Calculated properties

r2SCAN gives tetragonal LaY2In [P4/mmm, no. 123] a volume of 31.0 Å³/atom.
r2SCAN gives Cd5SeTe4 [I-4m2] a lowest optical phonon at the zone centre (negative if imaginary) of 29.83 cm⁻¹, a mean lattice thermal conductivity at 300 K of 4.181 W/(m K), a lattice thermal conductivity across the c axis at 300 K of 4.457 W/(m K) and a mean lattice thermal conductivity at 300 K with a single isotope of each element of 4.226 W/(m K).
r2SCAN gives rhombohedral SrMgAsCl [R3m, no. 160] (remark: doubtful) a hole mass (harmonic mean over directions) of 0.476 m_e.
SevenNet-0 (machine-learned potential) gives monoclinic Be2Zn2TeS3 [Cm, no. 8] a volume of 19.1 Å³/atom.
HSEsol predicts that CuAlSn2O6 [R3] (at 4 GPa) (remark: doubtful) has a theoretical band gap of 1.23 eV.
PBEsol+DMFT predicts that monoclinic BaRu2S4O2 [C2, no. 5] has a largest lasting moment of a d shell in the paramagnet of 0.107 μB and a largest instantaneous moment of a d shell of 1.590 μB.
rVV10 predicts that L12 Ni3Co [Pm-3m, no. 221] has a formation energy of 0.01 eV/atom.
r2SCAN predicts that CaLu2SnO6 [R3] has a lowest optical phonon at the zone centre (negative if imaginary) of 121.2 cm⁻¹, a mean electronic relative permittivity of 3.806, a long-wavelength refractive index (mean over directions) of 1.951 and a birefringence (extraordinary less ordinary index) of -0.053.
PBEsol gives monoclinic InScGaAl2N5 [Cm, no. 8] a formation energy of -0.98 eV/atom.
HSE06 gives monoclinic CaYAu2Zn2 [C2/m, no. 12] a density of states within about 0.4 eV of the Fermi level of 0.512 states/eV per atom.
r2SCAN predicts that K3Cu3P2 [R-3m] (at 1 GPa) has a lowest optical phonon at the zone centre (negative if imaginary) of 86.88 cm⁻¹.
r2SCAN0 gives monoclinic HgYOSe [C2, no. 5] (in the unit cell of HgBiOSe) a theoretical smallest direct gap of 3.391 eV.
r2SCAN gives LuGa4AlP6 [P3m1] a volume of 21.6 Å³/atom.
r2SCAN gives hexagonal SrPt3Cu2 [P6/mmm, no. 191] a formation energy of -0.59 eV/atom.
PBEsol+DMFT gives tetragonal TiIn [P4/mmm, no. 123] (in the unit cell of MnIn) a largest lasting moment of a d shell in the paramagnet of 0.246 μB, a largest instantaneous moment of a d shell of 1.667 μB and a mass enhancement of the quasiparticles of 1.272.
HSE06 predicts that monoclinic TaNb2Os3Rh6 [C2/m, no. 12] has a density of states within about 0.4 eV of the Fermi level of 0.493 states/eV per atom and an energy of mixing from TaOsRh2 and NbOsRh2 in the P4/mmm structure of 0.007 meV/atom.